First-principles data

Q: What does TASK on r²SCAN geometries give for AlP (space group F-43m) doped with Be to 1.5×10²¹ cm⁻³ (6.25% substitution of Al) (periodically doped with neutral impurities, r2SCAN cell parameters from before doping, excluding SOC) (remark: the same calculation in HSE06 missed its lab check)?
A: The calculated hole-induced band gap change in the pristine host (jellium model, equal carrier density) is 0.060 eV, the optical effective mass of the undoped host with the same number of holes in a jellium background is 0.658 m0 and the unscreened Drude plasma frequency of the pure host with equivalent jellium-compensated hole doping is 1.78 eV.